Simulation summary

PBE run on epsilon-CoSi finished: polycrystalline longitudinal sound velocity = 7.511 km s⁻¹, speed of sound (shear waves, polycrystal) = 4.189 km s⁻¹, Debye temperature from elastic constants = 627.0 K [measured: Debye temperature = 510 K (calorimetric)]
PET-MAD-S 1.6 (machine-learned potential) run on NZr in #225, lattice fixed to that of TiN finished: polycrystalline longitudinal sound velocity = 10.15 km s⁻¹, speed of sound (shear waves, polycrystal) = 5.014 km s⁻¹, Debye temperature from elastic constants = 790.2 K [measured: unstrained NZr (B1, Fm-3m): Debye temperature = 515 K (calorimetric, computed per mole of metal atoms only, low-temperature specific heat)]
MACE-MPA-0 (machine-learned potential) run on ordered Ba0.5Ca0.5NbO3 in #225 finished: polycrystalline longitudinal sound velocity = 6.861 km s⁻¹, speed of sound (shear waves, polycrystal) = 3.518 km s⁻¹, Debye temperature from elastic constants = 489.9 K
PET-MAD-S 1.6 (machine-learned potential) run on simple cubic Ge finished: polycrystalline longitudinal sound velocity = 4.394 km s⁻¹, speed of sound (shear waves, polycrystal) = 2.444 km s⁻¹, Debye temperature from elastic constants = 303.0 K [measured: Ge (Fd-3m): longitudinal speed of sound = 5400 m/s, transverse speed of sound = 3.26 km/s; Ge (phase not stated): Debye temperature = 373 K (from elastic constants, T to 0 K)]
PET-OMat-S (machine-learned potential) run on CuCoAl2 in Fm-3m finished: polycrystalline longitudinal sound velocity = 6.194 km s⁻¹, speed of sound (shear waves, polycrystal) = 3.221 km s⁻¹, Debye temperature from elastic constants = 463.6 K
PBE run on GaP in #166 finished: polycrystalline longitudinal sound velocity = 5.735 km s⁻¹, speed of sound (shear waves, polycrystal) = 3.473 km s⁻¹, Debye temperature from elastic constants = 411.1 K [measured: GaP (F-43m): longitudinal speed of sound = 6.32 km/s (298 K), transverse speed of sound = 3.75 km/s, Debye temperature = 446 K (300 K)]
PET-OMAD-S (machine-learned potential) run on AlW3 in #223 finished: polycrystalline longitudinal sound velocity = 5.153 km s⁻¹, speed of sound (shear waves, polycrystal) = 2.857 km s⁻¹, Debye temperature from elastic constants = 382.4 K
PET-OMAD-S (machine-learned potential) run on BiN2SbSr6 in #225 finished: polycrystalline longitudinal sound velocity = 4.514 km s⁻¹, speed of sound (shear waves, polycrystal) = 2.850 km s⁻¹, Debye temperature from elastic constants = 310.0 K